RbGdTe2O8 (C2/c, #15) | r²SCAN | mean Bader basin volume (Rb): 22.4 Å³ | mean Bader basin volume (Gd): 14.4 Å³ | mean Bader basin volume (Te): 8.8 Å³ | mean Bader basin volume (O): 13.5 Å³
Zn2NiMn3O8 (C2/m, #12) | r2SCAN+U shifted to the HSE06 gap | refractive index at long wavelengths: 2.31 | electronic permittivity: 5.33 | refractive index at 589 nm: 2.49 | birefringence at long wavelengths: 0.080 | birefringence at 589 nm: 0.067 | onset of direct absorption at 1 per μm: 1.84 eV
SmHoO2Se (P2_1/m, #11) | r²SCAN | distance to the next valence band: 0.10 eV
CsLiMnCl4 (P2_1/m, #11) | r2SCAN+U+rVV10 | mean electron mass: 3.90 electron masses
V2O3F3 (P1, #1) | HSE | sizes of the largest moments within atomic spheres (V): 0.76 μB | sizes of the largest moments within atomic spheres (O): 0.12 μB
AgMg3Cl8 (C2/m, #12) | r2SCAN+rVV10 shifted to the HSE06 gap | refractive index at 589 nm (at 32° from b): 1.38 | refractive index at 589 nm (at 32° from a): 1.32 | refractive index at 589 nm (at 46° from c): 1.62
WMoTe2S2 (P-6m2, #187) | r2SCAN+rVV10 | interband ε2 (0.5 eV): 0.04 | interband ε2 (0.75 eV): 0.04 | interband ε2 (1 eV): 0.15 | interband ε2 (1.25 eV): 5.2 | interband ε2 (1.5 eV): 6.8 | interband ε2 (2 eV): 11
AgBiMo2O8 (I-4m2) | r2SCAN shifted to the HSE06 gap + SOC | onset of direct absorption at 1 per μm: 3.08 eV | calculated onset above band gap: 0.09 eV | onset of direct absorption at 10 per μm: 4.79 eV | direct absorption at 589 nm: 0.00 per μm | efficiency of an ideal solar cell 0.5 μm thick by direct absorption: 3.4 %
KNaFeCl4 (P21) | r2SCAN+U+rVV10 | energy of formation: -1.72 eV per atom
SrSbAs (Cm) | r2SCAN+rVV10 | interband ε2 (3 eV): 16 | interband ε2 (5 eV): 9.8
ScRuSn (I4/mmm) | r²SCAN (remark: metallic, and in good metals electrons carry most of the heat) | bulk over shear modulus: 2.08 | longitudinal sound speed: 4.61 km/s | transverse sound speed: 2.50 km/s | mean sound speed: 2.78 km/s | Debye temperature: 304 K | minimum lattice thermal conductivity: 0.72 W/(m K)
YFe4Ga (F-43m, #216) | r²SCAN | electrons per atom (filled shells, Ga 4p): 2.6 | band centre from the Fermi level (filled shells, Ga 4p): -2.99 eV